{"formula": "wurtz-stannite Ag2CdSiS4", "xc": "DFT (PBEsol)", "remark": "doubtful", "mean clamped-ion dielectric constant": 6.823, "static refractive index n(0) averaged over directions": 2.612}
{"formula": "rhombohedral InAl3P2As2", "sg": "R3m, #160", "case": "2 GPa", "xc": "SOGGA", "mean clamped-ion dielectric constant": 9.589, "static refractive index n(0) averaged over directions": 3.097, "optical anisotropy Δn (ne − no)": 0.022}
{"formula": "rhombohedral Na4ZnP2", "sg": "R-3m, #166", "xc": "DFT (PBEsol)", "remark": "doubtful", "mean clamped-ion dielectric constant": 5.736, "static refractive index n(0) averaged over directions": 2.395}
{"formula": "monoclinic Au3Al2RhS6", "sg": "C2/m, #12", "xc": "DFT (PBEsol)", "mean clamped-ion dielectric constant": 10.14, "static refractive index n(0) averaged over directions": 3.185}
{"formula": "Sc2Se2Te", "sg": "Immm", "xc": "AK13", "mean clamped-ion dielectric constant": 8.742, "static refractive index n(0) averaged over directions": 2.957}
{"formula": "rhombohedral Al8PAs5Sb2", "sg": "R3m, #160", "xc": "DFT (PBEsol)", "remark": "doubtful", "mean clamped-ion dielectric constant": 10.11, "lattice thermal conductivity at 300 K, averaged over x, y and z [W/(m·K)]": 24.10, "phonon thermal conductivity κph in the plane normal to c at 300 K [W/(m·K)]": 29.18, "κph ∥ c at 300 K [W/(m·K)]": 13.92, "isotopically pure lattice thermal conductivity κ_pure at 300 K, averaged over x, y and z [W/(m·K)]": 24.27, "static refractive index n(0) averaged over directions": 3.179}
{"formula": "trigonal CsPbBiI6", "sg": "P312, #149", "xc": "DFT (PBEsol)", "mean clamped-ion dielectric constant": 4.369, "static refractive index n(0) averaged over directions": 2.090, "optical anisotropy Δn (ne − no)": -0.291}
{"formula": "cubic NbFeP", "sg": "F-43m, #216", "xc": "DFT (PBEsol)", "remark": "doubtful", "mean clamped-ion dielectric constant": 22.00, "lattice thermal conductivity at 300 K, averaged over x, y and z [W/(m·K)]": 31.72, "isotopically pure lattice thermal conductivity κ_pure at 300 K, averaged over x, y and z [W/(m·K)]": 32.13, "static refractive index n(0) averaged over directions": 4.691}
{"formula": "monoclinic Ba2AgAuO4", "sg": "C2/m, #12", "xc": "DFT (r2SCAN)", "remark": "doubtful", "mean clamped-ion dielectric constant": 6.775, "static refractive index n(0) averaged over directions": 2.603}
{"formula": "orthorhombic Cs2InGaH4", "sg": "Amm2, #38", "xc": "DFT (PBEsol)", "remark": "doubtful: two programs disagree under PBEsol", "mean clamped-ion dielectric constant": 6.252, "static refractive index n(0) averaged over directions": 2.500}
{"formula": "monoclinic CsK3Au2Bi2", "sg": "Pm, #6", "xc": "DFT (r2SCAN)", "remark": "doubtful", "mean clamped-ion dielectric constant": 7.698, "static refractive index n(0) averaged over directions": 2.775}
{"formula": "cubic Rb2AgRhF6", "sg": "Fm-3m, #225", "xc": "DFT (r2SCAN)", "mean clamped-ion dielectric constant": 3.147, "static refractive index n(0) averaged over directions": 1.774, "optical anisotropy Δn (ne − no)": 0.000}
{"formula": "orthorhombic Cs2Na2TiTe4", "sg": "C222, #21", "xc": "DFT (PBEsol)", "remark": "doubtful", "mean clamped-ion dielectric constant": 4.731, "static refractive index n(0) averaged over directions": 2.175}
{"formula": "triclinic Li6Cl2I3Br", "sg": "P1, #1", "xc": "DFT (r2SCAN)", "mean clamped-ion dielectric constant": 2.832, "static refractive index n(0) averaged over directions": 1.683}
{"formula": "orthorhombic LaGeN2F", "sg": "Cmcm, #63", "xc": "DFT (r2SCAN)", "mean clamped-ion dielectric constant": 4.913, "static refractive index n(0) averaged over directions": 2.216}
{"formula": "orthorhombic Na4SeS", "sg": "Pmmn, #59", "case": "superlattice with a 2 + 2 repeat", "xc": "DFT (PBEsol)", "mean clamped-ion dielectric constant": 3.767, "lattice thermal conductivity at 300 K, averaged over x, y and z [W/(m·K)]": 2.915, "isotopically pure lattice thermal conductivity κ_pure at 300 K, averaged over x, y and z [W/(m·K)]": 2.931, "static refractive index n(0) averaged over directions": 1.941}